Calculated properties

| Crystal | System | Method | C-O bond length [Å] | O-H bond length [Å] | Shortest C-C bond length [Å] | Longest C-C bond length [Å] | C-H bond length [Å] |
|---|---|---|---|---|---|---|---|
| gaseous phenol⁺ | doublet, cation of: phenol | ωB97X-D3(BJ) | 1.306 | 0.975 | 1.369 | 1.440 | 1.093 |